DFT results

| compound | symmetry | system | functional | remark | result |
|---|---|---|---|---|---|
| ordered Sn$_{0.25}$Si$_{0.75}$O$_{2}$ | No. 12 | -3% equibiaxial strain in (010), other strain components zero | r²SCAN | doubtful | elastic strain energy 34.14 meV per atom |
| ordered W$_{0.5}$Mo$_{0.5}$Se$_{2}$ | No. 187 | -1% equibiaxial strain in (0001) | rev-vdW-DF2 | - | elastic strain energy 3.060 meV per atom; mean biaxial stress (tension positive) -2.295 GPa |
| ordered Ge$_{0.5}$Si$_{2.5}$N$_{4}$ | No. 6 | -2% equibiaxial strain in (001) | MACE-MPA-0+D3(BJ) (machine-learned potential) | - | elastic strain energy 12.40 meV per atom; mean biaxial stress (tension positive) -9.490 GPa |
| NiCoFe$_{2}$ | No. 99 | +3% axial strain in the [110] direction | MEAM (force field) | - | elastic strain energy 4.587 meV per atom; σ (uniaxial, tension positive) 4.498 GPa |
| ordered ZnS$_{0.5}$Te$_{0.5}$ | No. 156 | -0.75% equibiaxial strain in (11-20) | LDA | - | elastic strain energy 0.995 meV per atom; mean biaxial stress (tension positive) -0.925 GPa |
| wurtzite GaSb | P63mc | -1.5% uniaxial strain along [0001] | PBE | - | elastic strain energy 2.048 meV per atom; σ (uniaxial, tension positive) -1.367 GPa |
| ordered Zr$_{0.2}$Ti$_{0.8}$N | No. 87 | -4.5% [100] uniaxial strain, lateral dimensions fixed | MACE-MPA-0 (machine-learned potential) | - | elastic strain energy 35.66 meV per atom; σ (uniaxial, tension positive) -27.09 GPa |
| SnZrS$_{2}$Se$_{2}$ | - | two-dimensional crystal, uniaxial ε = -2% along the shortest lattice translation | PBEsol | doubtful | elastic strain energy 3.724 meV per atom |
| polar orthorhombic ZrO$_{2}$ | - | +2% equibiaxial strain in (001) | PET-MAD-S 1.6 (machine-learned potential) | - | elastic strain energy 11.63 meV per atom; mean biaxial stress (tension positive) 7.739 GPa |
| Bi$_{3}$Sr$_{4}$ | No. 220 | applied [110]–[001] shear of +1.2% | PBE | - | elastic strain energy 0.153 meV per atom; shear component of the stress tensor 0.119 GPa |
| In2GaPSb2 | I-4m2 | -1% uniaxial strain along [001] | revTPSS | - | elastic strain energy 0.518 meV per atom; σ (uniaxial, tension positive) -0.458 GPa |
| AgCo$_{2}$ | No. 139 | -3.6% equibiaxial strain in (001) | MACE-MPA-0 (machine-learned potential) | - | elastic strain energy 10.80 meV per atom; mean biaxial stress (tension positive) -4.668 GPa |
| Ni$_{3}$Pt$_{2}$Co | No. 8 | +1.6% equibiaxial strain in (100) | EAM (force field) | - | elastic strain energy 2.739 meV per atom; mean biaxial stress (tension positive) 2.177 GPa |
| AlCo | No. 8 | +2% equibiaxial strain in (010) | PBEsol | doubtful | elastic strain energy 8.817 meV per atom |
| Ge3Si3N8 | Imm2 | -2.25% biaxial strain in the (001) plane | PET-MAD-S 1.6 (machine-learned potential) | - | elastic strain energy 15.22 meV per atom; mean biaxial stress (tension positive) -12.49 GPa |
| AgK$_{5}$Se$_{3}$ | No. 189 | +1.5% equibiaxial strain in (0001), other strain components zero | PET-OMat-S (machine-learned potential) | - | elastic strain energy 2.381 meV per atom; mean biaxial stress (tension positive) 0.616 GPa |
| ZrHf$_{2}$CN$_{2}$ | No. 5 | +2.4% equibiaxial strain in (001) | PBE | doubtful | elastic strain energy 21.06 meV per atom |
| osbornite (TiN) | - | +1% axial strain in the [111] direction | MEAM (force field) | - | elastic strain energy 1.149 meV per atom; σ (uniaxial, tension positive) 3.893 GPa |
| SiO2 | P6222 | +0.75% biaxial strain in the (10-10) plane | PBEsol | - | elastic strain energy 0.962 meV per atom; mean biaxial stress (tension positive) 1.540 GPa |
| AlGa$_{2}$As$_{2}$Sb | No. 8 | -2.25% axial strain in the [001] direction | PBE | - | elastic strain energy 2.808 meV per atom; σ (uniaxial, tension positive) -1.436 GPa |
| NbTa$_{2}$Ti$_{3}$C$_{6}$ | No. 156 | +2.4% equibiaxial strain in (0001), other strain components zero | PET-MAD-S 1.6 (machine-learned potential) | - | elastic strain energy 21.73 meV per atom; mean biaxial stress (tension positive) 13.11 GPa |
| Al$_{8}$Cu$_{6}$IrRu | No. 65 | +0.5% axial strain in the [100] direction | MACE-MPA-0 (machine-learned potential) | - | elastic strain energy 0.093 meV per atom; σ (uniaxial, tension positive) 0.449 GPa |
| Fe$_{2}$MnSi | No. 166 | -3% equibiaxial strain in (11-20) | CHGNet 0.3.0 (machine-learned potential) | - | elastic strain energy 16.25 meV per atom; mean biaxial stress (tension positive) -8.840 GPa |
| Ca$_{2}$Sr$_{2}$As$_{2}$O | No. 35 | +1% equibiaxial strain in (100) | PET-OMAD-S (machine-learned potential) | - | elastic strain energy 1.659 meV per atom; mean biaxial stress (tension positive) 1.071 GPa |